Simulation summary

amorphous In-Ga-Zn oxide (In:Ga:Zn = 3:1:1), O atom (bonded to 1 In, 1 Ga and 1 Zn; 2.21 Å from the defect) at interstitial H (charge +1; as a hydroxyl; nearest metals Ga at 2.4 Å, Zn at 2.7 Å, Zn at 2.8 Å, Zn at 2.9 Å and Ga at 3.0 Å); r2SCAN meta-GGA (remark: not checked against measurements; a learned potential made the glass; without the cell's charged background, about 0.2 eV higher per unit of positive charge; with the core hole its sign may differ); O 1s binding energy shift without final-state effects, relative to the O average in the defect-free film -0.33 eV; O 1s binding energy shift in the initial-state approximation, relative to the same atom without the defect 0.17 eV
amorphous InGaZnO4, O atom (bonded to 2 In and 1 Ga; 3.20 Å from the defect) at an O vacancy holding one H (charge -1; as H on metal; the missing O was bonded to 2 Ga and 1 Zn; nearest metals Zn at 1.6 Å, Ga at 1.8 Å, Ga at 1.9 Å, Zn at 3.2 Å and In at 3.3 Å); r2SCAN meta-GGA (remark: not checked against measurements; a learned potential made the glass; it may ionize in a larger cell; metals trap two of the electrons, and in HSE06 such forms are almost never as stable as charge +1; without the cell's charged background, about 0.2 eV higher per unit of positive charge; with the core hole its sign may differ); O 1s binding energy shift without final-state effects, relative to the O average in the defect-free film 0.25 eV; O 1s binding energy shift in the initial-state approximation, relative to the same atom without the defect -0.33 eV
amorphous InGaO_x (In/Ga = 1/1), O atom (bonded to 3 In; 1.77 Å from the defect) at interstitial H (charge +1; as a hydroxyl; nearest metals Ga at 2.4 Å, In at 2.6 Å, In at 2.6 Å, In at 2.9 Å and In at 3.2 Å); r2SCAN meta-GGA (remark: not checked against measurements; a learned potential made the glass; without the cell's charged background, about 0.2 eV higher per unit of positive charge; with the core hole its sign may differ); O 1s binding energy shift without final-state effects, relative to the O average in the defect-free film -0.23 eV; O 1s binding energy shift in the initial-state approximation, relative to the same atom without the defect 0.40 eV
non-crystalline In–Ga–Zn oxide with [In]:[Ga]:[Zn] = 3:1:2, O atom (bonded to 1 In, 1 Ga and 1 Zn; 3.61 Å from the defect) at interstitial H (charge -1; as H on metal; nearest metals In at 1.7 Å, In at 3.1 Å, In at 3.3 Å, Ga at 3.6 Å and Zn at 3.7 Å); r2SCAN meta-GGA (remark: not checked against measurements; a learned potential made the glass; usually not the lowest form at this charge; without the cell's charged background, about 0.2 eV higher per unit of positive charge; with the core hole its sign may differ); O 1s binding energy shift without final-state effects, relative to the O average in the defect-free film -0.05 eV; O 1s binding energy shift in the initial-state approximation, relative to the same atom without the defect 0.11 eV